DFT results

At the MACE-MPA-0 (machine-learned potential) level, Ta2NbW2Mo (I4mm) shows a bulk modulus B_0 of 281 GPa.
At the HLE17 level, a thin (101)-oriented layer of MoCr8 (~8 Å thick ({310} of the parent cubic lattice), outermost Cr replaced by W) shows a vacuum work function of 4.47 eV.
At the r²SCAN+rVV10 level, Br replacing Se (site 3 of 4) in MgZnSSe (Pm) (with 12.5% bromine) shows a computed largest energy gap near the Fermi level of 2.401 eV and a computed gap between the highest occupied and lowest unoccupied levels of 0.000 eV.
At the HSE06 level, Se replacing Cl in double perovskite Cs2NaYCl6 (1 of 24 replaced) shows a computed largest energy gap near the Fermi level of 3.413 eV, a computed gap between the highest occupied and lowest unoccupied levels of 1.557 eV, a net μ_spin per cell of 1 μB and a highest spin magnetic moment among all atomic sites of 0.517 μB.
According to LDA, the (110) surface of Mg4Ag5Bi (P4/mmm) (7.1 Å film) has a vacuum work function of 3.97 eV.
At the rVV10 level, a sheet of In2S2Se (R-3m) (2 layers) (remark: doubtful: the cells may differ in a second way, such as a distortion that only some of them made, so their differences needn't come from the stated change) shows a hole effective mass (harmonic mean over directions) of 1.629 m₀.
At the r²SCAN+SOC level, Zn replacing In in Sc3AuIn2 (P4/mmm) (1 of 8 replaced) (remark: doubtful: it includes the strain energy of another functional's geometry) shows a substitution energy of 0.30 eV.
According to r2SCAN, a neutral Hf-on-Pd antisite defect (site 1 of 4) in HfPd9Sn2 (P4/mmm) (24-atom supercell, elemental reference states) has an energy of formation of 2.00 eV.
At the r²SCAN+SOC level, the (110) face of TaN (I41md) (t_film = 13.3 Å) (remark: doubtful: it includes the strain energy of another functional's geometry) shows a surface energy of 3.18 J m⁻².
According to HISS, the (110) surface of Zr4FeGa (P4/mcc) (4.6 Å film) (remark: doubtful: it includes the strain energy of another functional's geometry) has a surface energy of 1.84 J m⁻².
At the r2SCAN level, the (001) face of Ta5Ru6Pt (Immm) (t_film = 6.3 Å) shows a N(E) within ~0.2 eV of E_F of 0.827 states/eV per atom.
At the vdW-DF3-opt1 level, S replacing P in SrPdP (P63/mmc) (1 of 8 replaced) (remark: doubtful) shows a N(E) within ~0.4 eV of E_F of 0.529 states/eV per atom.
According to PBEsol, Si replacing Ge in Cr3GeC (Cmcm) (1 of 6 replaced) (remark: doubtful) has a net μ_spin per cell of 5.239 μB.
According to MACE-MPA-0 (machine-learned potential), InGaTe (P3m1) has a modulus of rigidity (Hill average) of 17.99 GPa, a Hill-averaged Young's modulus of 43.87 GPa, a second-order elastic constant C11 of 48.90 GPa, a second-order elastic constant C12 of 7.94 GPa, a second-order elastic constant C13 of 19.47 GPa and a second-order elastic constant C33 of 43.34 GPa.
According to r²SCAN+D3(BJ)-ATM, Al6NAsSb4 (C2) has a computed gap between the highest occupied and lowest unoccupied levels of 0.123 eV.
According to r²SCAN+SOC, Sc10Sn3Sb3 (P-62m) has a N(E) within ~0.4 eV of E_F of 0.762 states/eV per atom.